Computed values

Ca2Mg12Al7 (P-3) by DFT-r2SCAN -> imaginary dielectric function ε2 (interband only) at 0.5 eV 56, imaginary dielectric function ε2 (interband only) at 0.75 eV 35, imaginary dielectric function ε2 (interband only) at 1 eV 44, imaginary dielectric function ε2 (interband only) at 1.25 eV 48, imaginary dielectric function ε2 (interband only) at 1.5 eV 51, imaginary dielectric function ε2 (interband only) at 2 eV 30
PdCu4Au (F-43m) by DFT-r2SCAN -> imaginary dielectric function ε2 (interband only) at 3 eV 9.7, imaginary dielectric function ε2 (interband only) at 5 eV 3.5
Mg4NiCu (P4/mcc) by DFT-r2SCAN -> imaginary dielectric function ε2 (interband only) at 3 eV 8.3, imaginary dielectric function ε2 (interband only) at 5 eV 2.6
La3Cu2Zn9 (Immm) by DFT-r2SCAN -> imaginary dielectric function ε2 (interband only) at 0.5 eV 99, imaginary dielectric function ε2 (interband only) at 0.75 eV 75, imaginary dielectric function ε2 (interband only) at 1 eV 50, imaginary dielectric function ε2 (interband only) at 1.25 eV 33, imaginary dielectric function ε2 (interband only) at 1.5 eV 28, imaginary dielectric function ε2 (interband only) at 2 eV 20